First-principles data

[r²SCAN+rVV10] Janus monolayer NbOClBr of NbOI2 type with Cl on top and Br on the bottom, relaxed from a polar start: lattice parameter along the M–O–M chain direction = 3.867 Å, halogen-bridged lattice constant = 6.847 Å, dimerization of the metal atoms, long minus short metal–metal separation across the halogen bridges = 0.916 Å
[PBEsol on r²SCAN+rVV10 geometries] rutile TiO2 with 1 Ti replaced by Dy and 1 interstitial hydrogen in a supercell of 16 formula units, lowest arrangement found, stress-free, space group P1, the ideal rutile cell's axes a ≤ b (remark: not checked against measurements; the rutile cell can't hold a distortion that may lower it): ⟨Z*_aa⟩ of O = -2.96 e, ⟨Z*_bb⟩ of O = -2.99 e, ⟨Z*_cc⟩ of O = -3.58 e, ⟨Z*_aa⟩ of H = 0.80 e, ⟨Z*_bb⟩ of H = 0.54 e, ⟨Z*_cc⟩ of H = 0.43 e
[DFT-HSE06] quartz-type GeO2, (Al_Ge–V_O) defect complex, charge 0, spin 1/2, about C1 symmetry, nucleus: O with 2 Ge at 1.74 to 1.76 Å, 1.76 Å from the atom with the most spin: isotropic ¹⁷O hyperfine constant A_iso = -79.7 MHz, ¹⁷O dipolar hyperfine coupling T (A∥ = a_iso + 2T) = -12.2 MHz, ¹⁷O quadrupole coupling constant = -7.79 MHz, quadrupolar asymmetry parameter η_Q = 0.43, site spin magnetisation (Voronoi-cell integration) = 0.075 electrons, s-orbital spin population in the atom's PAW sphere = 0.009 electrons
[DD-PBE0 on HSE06 geometries] monoclinic HfO2 [P2_1/c, no. 14], (In_Hf–In_Hf) defect complex, charge -1, spin 1/2, about C1 symmetry, nucleus: Hf with 7 O at 2.04 to 2.27 Å, 4.78 Å from the atom with the most spin (remark: this charge is never the stable one; the isotropic part lacks core polarization): A_iso(¹⁷⁷Hf) = 1.60 MHz, axial part (A∥ − A_iso)/2 of the ¹⁷⁷Hf hyperfine tensor = 0.67 MHz